Simulation summary

B2GP-PLYP-D3(BJ)//ωB97X-D3(BJ) gives the gas-phase dissociative ionization e⁻ + n-Si4H10 → SiH3SiH2SiH2⁺ + SiH3 + 2 e⁻ (parent molecule: tetrasilane) (remark: not checked against measurements) a thermochemical threshold energy at 0 K of 9.98 eV.
PBE0-D3(BJ)//ωB97X-D3(BJ) predicts that dissociative electron attachment to gas-phase C$_2$HF$_3$ yielding C$_2$F$_3$⁻ + H (parent molecule: trifluoroethylene) (remark: not checked against measurements) has a thermochemical threshold energy at 0 K of 2.73 eV.